Computed values

Within harmonic transition-state theory on rev-vdW-DF2, the reaction Ru(PhEt)(chd)* + O* → Ru(cyclo[C(CHCH3)CHCHCHCHCH])(chd)* + OH* on Ru(0001) (PhEt: ethylbenzene, chd: 1,3-cyclohexadiene) (remark: this method missed its lab check on barriers) is found to have a log10 k_fwd (s⁻¹ per site, unit coverages) at 200 °C of -0.2, a log10 k_fwd (s⁻¹ per site, unit coverages) at 300 °C of 2.2, a log10 k_fwd (s⁻¹ per site, unit coverages) at 400 °C of 3.9 and a base-10 logarithm of the per-site reverse rate constant in s⁻¹ at 300 °C and unit coverages of -15.2.